Calculated properties

With r2SCAN, we obtain for Cs2PbZnO4 (Pca21) (no spin) a ΔHf of -1.38 eV/atom.